Calculated properties

Compound & Symmetry & System & Method & Remark & Result \\
\hline
K2PdCl4 (potassium tetrachloropalladate) & P4/mmm & +3.6% biaxial strain in the (100) plane, other dimensions held & PET-OMAD-S (machine-learned potential) & - & energy relative to the unstrained cell 6.976 meV/atom; mean in-plane stress, positive in tension 0.988 GPa \\
CoAs & Pnma & -3% biaxial strain in the (001) plane & PBE & doubtful & energy relative to the unstrained cell 21.93 meV/atom \\
BaSrTi2O6 (BST50) & Fm-3m & +1% biaxial strain in the (110) plane & PET-OMat-S+D3(BJ) (machine-learned potential) & - & energy relative to the unstrained cell 2.777 meV/atom; mean in-plane stress, positive in tension 3.500 GPa \\
Ga3AlN4 & Amm2 & +2% uniaxial strain along [010], other dimensions held & MACE-MPA-0 (machine-learned potential) & - & energy relative to the unstrained cell 4.641 meV/atom; uniaxial stress, positive in tension 6.483 GPa \\
Na2TaNbO6 & R3 & -1% biaxial strain in the (0001) plane & PBE & - & energy relative to the unstrained cell 2.566 meV/atom; mean in-plane stress, positive in tension -2.879 GPa \\
Al3AsSb2 & P3m1 & -3% biaxial strain in the (11-20) plane & LDA & - & energy relative to the unstrained cell 19.13 meV/atom; mean in-plane stress, positive in tension -3.941 GPa \\
Al5PAs4 & R3m & +0.5% biaxial strain in the (0001) plane & GFN1-xTB (tight binding) & - & energy relative to the unstrained cell 0.455 meV/atom; mean in-plane stress, positive in tension 0.660 GPa \\
SiBr3 (hexabromodisilane) & C2/m & +1.12% shear strain between [100] and [010] & r2SCAN+D3(BJ) & - & energy relative to the unstrained cell 0.081 meV/atom; shear stress 0.068 GPa \\
SnSiO4 & Cmmm & -0.5% uniaxial strain along [001] & rigid-ion Morse (force field) & - & energy relative to the unstrained cell 0.241 meV/atom; uniaxial stress, positive in tension -1.550 GPa \\
Mo2SeS3 & - & sheet, +2.4% uniaxial strain along a shortest lattice vector, other dimensions held & Stillinger-Weber (force field) & - & energy relative to the unstrained cell 5.152 meV/atom; uniaxial stress, positive in tension 2.310 N/m \\
rock-salt SnSe & Fm-3m & +2% biaxial strain in the (001) plane, other dimensions held & PET-OMat-S (machine-learned potential) & - & energy relative to the unstrained cell 8.258 meV/atom; mean in-plane stress, positive in tension 2.253 GPa \\
BaSr2Ti2SnO9 & P3m1 & +3% biaxial strain in the (11-20) plane & PET-OMat-S (machine-learned potential) & - & energy relative to the unstrained cell 16.63 meV/atom; mean in-plane stress, positive in tension 6.204 GPa \\